Computed values

r²SCAN gives Cr2ScN2 (space group R-3m) a bulk modulus of 159 GPa. r2SCAN+rVV10 predicts that Hg4InSbSe4 (space group R3m) has a bulk modulus of 50 GPa. LDA predicts that CuPd2Ti (space group P4/mmm) has a bulk modulus of 206 GPa. r²SCAN gives Y2VMnC3 (space group C2/m) a bulk modulus of 126 GPa. r2SCAN+U gives Cu3LiCs2F12 (space group R-3m) a bulk modulus of 53 GPa. r²SCAN predicts that TeO3 (space group C2/c) has a bulk modulus of 62 GPa. r²SCAN predicts that Co4MnTiGe2 (space group Amm2) has a bulk modulus of 190 GPa. r²SCAN gives Sc2BiTe (space group P-6m2) a bulk modulus of 64 GPa.